Q: What does GFN1-xTB (tight binding) give for Pb<sub>5</sub>SSe<sub>2</sub>Te<sub>2</sub> in #160?
A: The energy per atom referenced to the R-3m-ordered phase with 29% unlike pairs is -2.422 meV per atom.